With r²SCAN, we obtain for CdCr₂S₃ [Cc, No. 9] a maximum on-site magnetic moment of 3.36 μB, a net magnetization of 0.70 T and a min(E_non-FM) − E_FM of 36 meV per magnetic atom.